Simulation summary

We ran PBEsol+SOC on MnSiO3 in No. 51 (remark: not the ground state; doubtful: the gap is so narrow that the bands may be crossed or inverted) and found that its calculated VBM–CBM gap is 0.12 eV.

When Ba2LaRuO6 in R-3 is calculated with hybrid DFT (HSE06) (remark: not the ground state), the calculated VBM–CBM gap is 2.23 eV.

We ran HISS+SOC on AlZnCuNi in No. 99 (on the lattice of PdCuZnAl) and found that its calculated VBM–CBM gap is 0.00 eV.

When Ga2In2AsP3 in No. 25 is calculated with rev-vdW-DF2, the calculated VBM–CBM gap is 0.43 eV.

When BaGe2 in P-3m1 is calculated with SCAN, the calculated VBM–CBM gap is 0.00 eV. In experiments on BaGe2 (orthorhombic, Pnma), the band gap is 1.0 eV.

We ran hybrid DFT (HSE06) on SnGe4 in R3m (at 1.5 GPa) and found that its calculated VBM–CBM gap is 0.00 eV.

When AuAg in No. 51 is calculated with DFT (r2SCAN), the calculated VBM–CBM gap is 0.00 eV.

We ran hybrid DFT (HSE06) on InHgAsSe in No. 8 and found that its calculated VBM–CBM gap is 0.25 eV.